Simulation summary

crystal	symmetry	theory	G [GPa]	E [GPa]	transverse contraction ratio	mass per unit volume [g/cc]	bulk modulus [GPa]	universal anisotropy factor AU
V₂TiP	Cmcm	r2SCAN	109	274	0.26	5.48	187	0.05
Ti2RhIr	Cmmm	r2SCAN	74.0	200	0.35	11	226	0.24